DFT results

tetragonal LuOI (space group #129), (001) biaxial strain, ε = +2%
functional: PBE+D3(BJ)
mean in-plane stress (negative in compression): 2.983 GPa

orthorhombic ordered K2LiAs0.5P0.5 (space group #38), (001) biaxial strain, ε∥ = +3%, ε⊥ = 0
functional: PBE
mean in-plane stress (negative in compression): 1.059 GPa

tetragonal Ag6InSn (space group #123), (001) biaxial strain, ε = +1.5%
functional: PBE
mean in-plane stress (negative in compression): 0.407 GPa

tetragonal TiNb3CN3 (space group #123), (001) biaxial strain, ε = +2%
functional: r2SCAN
mean in-plane stress (negative in compression): 11.51 GPa

Sn2GeTe3 (space group P-3m1), -2% biaxial strain in the (11-20) plane
functional: r2SCAN
mean in-plane stress (negative in compression): -1.755 GPa

Ca3WO6 (space group P21/c), +1.6% biaxial strain in the (001) plane, other dimensions held
functional: PBE
mean in-plane stress (negative in compression): 4.402 GPa

tetragonal Ba2CaWS6 (space group #87), (001) biaxial strain, ε∥ = -3%, ε⊥ = 0
functional: PBEsol
mean in-plane stress (negative in compression): -4.564 GPa

monoclinic ordered YTa0.5Nb0.5O4 (space group #5), (010) biaxial strain, ε = +2.4%
functional: PBEsol
mean in-plane stress (negative in compression): 7.796 GPa

cubic In (space group #220), (001) biaxial strain, ε = -2%
functional: r2SCAN
mean in-plane stress (negative in compression): -0.787 GPa

tetragonal HfSnSi2O8 (space group #119), (001) biaxial strain, ε∥ = -1.5%, ε⊥ = 0
functional: PBEsol
mean in-plane stress (negative in compression): -7.732 GPa

orthorhombic Ba2SrHfTi2O9 (space group #65), (001) biaxial strain, ε = -2%
functional: r2SCAN
mean in-plane stress (negative in compression): -8.277 GPa

monoclinic LaLuO3 (space group #11), (001) biaxial strain, ε∥ = +2%, ε⊥ = 0
functional: PBEsol
mean in-plane stress (negative in compression): 4.715 GPa

PrAu2Al2 (space group P4/nmm), +0.75% biaxial strain in the (110) plane
functional: PBEsol
mean in-plane stress (negative in compression): 0.677 GPa

monoclinic NbPt3S6Se2 (space group #10), (100) biaxial strain, ε∥ = -3%, ε⊥ = 0
functional: optB88-vdW
mean in-plane stress (negative in compression): -5.604 GPa

tetragonal ScGeSbTe4 (space group #119), (001) biaxial strain, ε = -0.75%
functional: PBE
mean in-plane stress (negative in compression): -1.034 GPa

rhombohedral AuAg3In (space group #160), (0001) biaxial strain, ε = -1.5%
functional: PBEsol
mean in-plane stress (negative in compression): -1.876 GPa